First-principles data

Q: What does r2SCAN give for a neutral Fe vacancy (site 2 of 3) in iron cobalt silicide Fe₅Co₆Si (Immm) (24-atom simulation cell)?
A: The density of states N(E) averaged over approximately E_F ± 0.4 eV is 0.376 states/eV per atom, the spin polarization near E_F is -13.89 %, the M_tot per cell is 44.16 μB and the highest spin moment of any atom is 3.060 μB.

Q: What does HSE06 give for a neutral Au vacancy in barium gold silver phosphide Ba₈Au₂AgP (P2/m) (24-atom simulation cell)?
A: The density of states N(E) averaged over approximately E_F ± 0.4 eV is 0.765 states/eV per atom.

Task: estimate the PET-OMat-S (machine-learned potential) result for Sn on the As site (site 1 of 2) in Ga₅N₂As₂Sb (R3m) (1 of 8 replaced).
Answer: ΔE_sub 1.47 eV

Q: What does LDA give for BaCa₃Sb₂O (I4mm)?
A: The electron band mass is 0.14 m_0.

Task: estimate the LDA result for the (0 0 1) face of Mg-Sc-Zn compound MgScZn₃ (Cmcm) (d_slab = 8.7 Å) (remark: doubtful: it includes the strain energy of another functional's geometry).
Answer: γ_surf 1.49 J/m^2

Q: What does BEEF-vdW give for the (0 0 1) face of copper zirconium sulfide Cu₂ZrS₃ (C2/m) (d_slab = 12.8 Å)?
A: The EA is 4.31 eV.

Task: estimate the PET-MAD-S 1.6 (machine-learned potential) result for ordered Zn₀.₅Cd₀.₅Se (Pmn2₁).
Answer: mixing enthalpy with respect to P42/mnm ZnSe and P42/mnm CdSe 15.66 meV atom⁻¹

Task: estimate the r2SCAN+SOC result for the (1 0 0) face of Zr-Rh-Au compound Zr₂Rh₂Au (P4/mbm) (d_slab = 7.3 Å).
Answer: calculated bandgap energy 0.00 eV

Q: What does HSE06 give for vanadium on the Cu site in chalcopyrite CuAlS₂ (I-42d) (1 of 10 replaced)?
A: The lattice parameter a is 5.381 Å, the c lattice constant is 10.42 Å, the mean distance between the dopant and its 4 nearest neighbours is 2.445 Å and the relative variation of the volume per atom is 0.969 %.

Q: What does MACE-MPA-0 (machine-learned potential) give for the Pt-Ir-Co compound Pt₃Ir₂Co (Cmmm)?
A: The bulk modulus B is 291 GPa.

Q: What does PBEsol give for the (110) surface of Sc3AuAl2 (P4/mmm) (7.2 Å film)?
A: The γ_surf is 1.43 J/m^2.

Task: estimate the PET-OMat-S (machine-learned potential) result for Nb7C3N4 (P-6m2).
Answer: G_Hill 177.7 GPa, Young's modulus (Voigt–Reuss–Hill average) 443.2 GPa, elastic stiffness coefficient c11 517.1 GPa, elastic stiffness coefficient c12 170.6 GPa, elastic stiffness coefficient c13 142.2 GPa and elastic stiffness coefficient c33 701.2 GPa

Task: estimate the r2SCANh result for Li4ZnCdGe2S8 (Amm2).
Answer: calculated bandgap energy 3.32 eV

Task: estimate the r2SCAN result for Ti₄Pt₄GeSi₃ (R3m).
Answer: lattice parameter a 4.162 Å and c lattice constant 40.81 Å

Q: What does TPSS give for the (010) surface of SrN6 (Fddd) (8.6 Å film)?
A: The calculated minimum direct energy gap is 3.857 eV.

Q: What does r2SCAN give for the Ca-Y compound Ca₃Y (P4/nmm)?
A: The density of states N(E) averaged over approximately E_F ± 0.2 eV is 1.270 states/eV per atom.